Calculated properties

Q: What does rev-vdW-DF2 give for CoGeO2 (Cm, No. 8) (remark: not the ground state)?
A: The total magnetic moment per atom is 0.00 μB per atom.

Q: What does DFT-PBEsol give for Ag2CoI4 (P-42m, No. 111) (uud state)?
A: The total magnetic moment per atom is 0.14 μB per atom.

Q: What does hybrid DFT (HSE06) give for CrAl2S4 (P-1, No. 2)?
A: The total magnetic moment per atom is 0.00 μB per atom.

Task: estimate the AM05 result for Rb2ReF6 (P-3m1, No. 164).
Answer: total magnetic moment per atom 0.33 μB per atom

Task: estimate the DFT-PBEsol result for NpSi (P2_1/m, No. 11) (+3% equibiaxial strain in (100)).
Answer: total magnetic moment per atom 0.00 μB per atom

Task: estimate the DFT (LDA) result for Ti2FeNi9 (P4/mmm, No. 123).
Answer: total magnetic moment per atom 0.38 μB per atom

Q: What does TASK give for C10H24N2NiO6 (C2, No. 5) (pressurized to 4 GPa)?
A: The total magnetic moment per atom is 0.05 μB per atom.

Q: What does DFT (LDA) give for Cu2CoI4 (Fmm2, No. 42)?
A: The total magnetic moment per atom is 0.00 μB per atom.

Q: What does DFT-PBEsol give for Ni7Au2 (P-31m, No. 162)?
A: The total magnetic moment per atom is 0.43 μB per atom.

Task: estimate the WC result for MnReIr8 (P4/m, No. 83) (parallel spin configuration).
Answer: total magnetic moment per atom 0.22 μB per atom

Task: estimate the PBEsol+SOC result for TiRhCoCu (Pmmm, No. 47).
Answer: total magnetic moment per atom 0.15 μB per atom

Task: estimate the DFT-PBEsol result for CoPt7 (I4/mmm).
Answer: total magnetic moment per atom 0.43 μB per atom